Simulation summary

When ZrC (Fm-3m) is measured, the shear modulus is 166 GPa (polycrystal, 298 K), the Young's modulus is 407 GPa (cubic, polycrystal, 293 K), the C11 is 472 GPa (rock salt, single crystal), the C12 is 98.7 GPa (cubic, single crystal, 298 K) and the C44 is 159.3 GPa (rock salt, single crystal). Within DFT (PBE), B1 zirconium monocarbide is found to have a density of states N(E) averaged over approximately EF ± 0.4 eV of 0.163 states/eV per atom, a Hill shear modulus of 161.9 GPa, a Hill Young's modulus EH of 391.1 GPa, an elastic constant C11 of 458.8 GPa, an elastic constant C12 of 105.5 GPa and an elastic constant C44 of 152.7 GPa.
Within optB86b-vdW, TiPtSe2Te2 [No. 6] is found to have a density of states N(E) averaged over approximately EF ± 0.4 eV of 0.345 states/eV per atom.
Within DFT (PBEsol), ordered CdS0.6Se0.4 (11-20) [No. 160] (film thickness 8.4 Å) is found to have an average nearest-neighbour interatomic distance of 2.500 Å, a slab thickness between the outermost nuclei of 6.978 Å and a min. internuclear distance of 2.458 Å.
Within DFT (PBE), ordered In0.75Al0.25Sb0.5As0.5 [No. 25] is found to have a calculated VBM–CBM gap of 0.00 eV.